{"compound": "In2Li2S6Si", "space_group": "Cc", "system": "neutral Li antisite on the Si site (Li_{Si}), 44-atom cell, chemical potentials of the pure elements", "method": "PBEsol", "formation enthalpy [eV]": 2.6}
{"compound": "C2SV4Zn", "space_group": "P-6m2", "method": "N12", "near-Fermi-level density of states (DOS, window half-width ≈ 0.2 eV) [states/eV per atom]": 0.714}
{"compound": "AlAuScZn", "system": "(110)-oriented slab, thickness ≈ 9 Å, Hg substituted for the outermost Zn", "method": "WC", "near-Fermi-level density of states (DOS, window half-width ≈ 0.2 eV) [states/eV per atom]": 0.396}
{"compound": "AsBi3S3", "space_group": "P21/m", "system": "neutral Bi monovacancy (V_{Bi}) (next to 1 As and 6 S), 28-atom cell, chemical potentials of the pure elements", "method": "HSE06", "remark": "doubtful: it includes the strain energy of another functional's geometry", "formation enthalpy [eV]": 4.5}
{"compound": "In4GaP4As", "space_group": "I-4m2", "method": "HISS+SOC", "theoretical E_g^dir [eV]": 1.597, "hole eff. mass (directional harmonic avg.) [mₑ]": 0.210}
{"compound": "CGe5Si6", "space_group": "C222", "method": "r2SCAN", "theoretical largest energy gap near the Fermi level [eV]": 0.312, "theoretical energy separation between the highest filled and lowest empty states [eV]": 0.312}
{"compound": "ScTlGeCl6", "space_group": "P312", "system": "(11-20) surface, 13.4 Å film", "method": "r2SCAN", "surface formation energy [J/m²]": 0.1}
{"compound": "ordered Cd0.2Hg0.8Te", "space_group": "I-4m2", "method": "PBEsol", "formation energy [eV/atom]": -0.2}
{"compound": "AlCoMn2(110)", "space_group": "P4mm", "system": "6.0 Å slab", "method": "HSE06", "near-Fermi-level density of states (DOS, window half-width ≈ 0.2 eV) [states/eV per atom]": 0.366, "near-E_F spin polarization [%]": -26.71, "highest spin magnetic moment among all atomic sites [Bohr magnetons]": 4.179}
{"compound": "F3Li2Rb(100)", "space_group": "I4/mmm", "system": "3.9 Å slab", "method": "HISS", "theoretical E_g^dir [eV]": 8.434}
{"compound": "La3LuO9Y2", "space_group": "P3m1", "system": "neutral Lu antisite on the Y site (Lu_{Y}) (site 1 of 2), 30-atom cell, chemical potentials of the pure elements", "method": "HSE06", "remark": "doubtful: it includes the strain energy of another functional's geometry", "formation enthalpy [eV]": 0.2}
{"compound": "CHfTeZr", "space_group": "P63mc", "method": "r2SCAN", "near-Fermi-level density of states (DOS, window half-width ≈ 0.4 eV) [states/eV per atom]": 0.251}
{"compound": "Y2Nb2C3", "space_group": "C2/m", "method": "HSE06", "near-Fermi-level density of states (DOS, window half-width ≈ 0.2 eV) [states/eV per atom]": 0.322}
{"compound": "F6GaInMn", "space_group": "P312", "method": "PBEsol", "formation energy [eV/atom]": -2.3}
{"compound": "Ca2SnTe3(11-20)", "space_group": "P-3m1", "system": "6.7 Å slab", "method": "r2SCAN", "theoretical E_g^dir [eV]": 0.347}
{"compound": "BCCa2Co2", "space_group": "Imma", "method": "OFR2", "near-Fermi-level density of states (DOS, window half-width ≈ 0.4 eV) [states/eV per atom]": 0.490}
{"compound": "Al5In2Sb7", "space_group": "I-4m2", "system": "neutral Sb antisite on the In site (Sb_{In}), 28-atom cell, chemical potentials of the pure elements", "method": "PBEsol", "formation enthalpy [eV]": 1.5}
{"compound": "Fe10Si(100)", "space_group": "C2/m", "system": "9.9 Å slab", "method": "r2SCAN", "surface formation energy [J/m²]": 2.7}
{"compound": "Fe9LaY2", "space_group": "R-3m", "system": "neutral Fe monovacancy (V_{Fe}) (site 1 of 3), cell size N_atoms = 36", "method": "HISS", "near-Fermi-level density of states (DOS, window half-width ≈ 0.4 eV) [states/eV per atom]": 0.415, "near-E_F spin polarization [%]": -32.83, "cell spin magnetic moment [Bohr magnetons]": 59.33, "highest spin magnetic moment among all atomic sites [Bohr magnetons]": 2.917}
{"compound": "Cu3Mg2Zn", "space_group": "P63/mmc", "method": "r2SCAN", "unit-cell parameter a [Å]": 5.025, "c [Å]": 7.901}
{"compound": "Sc8C4N", "space_group": "R-3m", "system": "P substituting for N, 1 in 4", "method": "r2SCAN", "unit-cell parameter a [Å]": 6.664, "c [Å]": 16.50, "average bond length at the dopant site (6 nearest neighbors) [Å]": 2.543, "change in cell volume per atom [%]": 2.833}
{"compound": "CuHf3", "space_group": "P4/mmm", "system": "Ni replacing Cu (Ni_{Cu}), 1 out of 8", "method": "PBEsol", "ΔE_sub [eV]": -0.6}
{"compound": "BMg2Pd5Pt", "space_group": "I4mm", "method": "HSE06", "remark": "doubtful: it includes the strain energy of another functional's geometry", "ΔH_mix relative to Mg2Pt6B (Fm-3m) and Mg2Pd6B (Fm-3m) [meV/atom]": -8.914}
{"compound": "AsPdY", "space_group": "P31m", "system": "Mg replacing As (Mg_{As}) (next to 3 Pd and 6 Y), 1 out of 9", "method": "MS-B86bl", "remark": "doubtful: it includes the strain energy of another functional's geometry", "ΔE_sub [eV]": 3.9}
{"compound": "Mo4RhV5", "space_group": "P4/mmm", "method": "PET-OMat-S (machine-learned potential)", "cell volume per atom [A^3/atom]": 14}
{"compound": "MoNi5(10-10)", "space_group": "P-62m", "system": "7.5 Å slab", "method": "PBEsol", "surface formation energy [J/m²]": 2.8}
{"compound": "Sc3RhCo2", "space_group": "P4/mmm", "method": "PBEsol", "softest optical mode frequency at q = 0 (negative if unstable) [1/cm]": 97.41}
{"compound": "Hf3Zr3TiN7", "space_group": "I4mm", "system": "P substituting for N (site 5 of 7), 14.3% P", "method": "PBEsol", "near-Fermi-level density of states (DOS, window half-width ≈ 0.4 eV) [states/eV per atom]": 0.358}
{"compound": "Ge2HgS2(11-20)", "space_group": "R-3m", "system": "5.4 Å slab", "method": "SCAN+rVV10", "theoretical band gap E_g [eV]": 1.3}
{"compound": "ordered Cd0.4Zn0.6S0.6Se0.4(100)", "space_group": "Imm2", "system": "7.9 Å slab", "method": "HSEsol+SOC", "valence band maximum below the vacuum level [eV]": 6.4}
{"compound": "BaCaSn(001)", "space_group": "Pnma", "system": "9.6 Å slab", "method": "HSE06", "theoretical E_g^dir [eV]": 0.616}
{"compound": "In4Al3P5Sb2", "space_group": "Cm", "system": "Te substituting for Sb (next to 3 Al and 1 In), 1 in 4", "method": "HSE06", "theoretical largest energy gap near the Fermi level [eV]": 1.122, "theoretical energy separation between the highest filled and lowest empty states [eV]": 0.000}